DFT results

Sb at the Σ3 (111)[1-10] symmetric tilt grain boundary in fcc Cu, most stable site, one solute atom per 0.66 nm² | DFT-r2SCAN | shortest Sb-Cu distance from the solute: 2.61 Å | Bader charge of the Sb solute: 0.08 e | Voronoi volume of the Sb solute: 12.7 Å³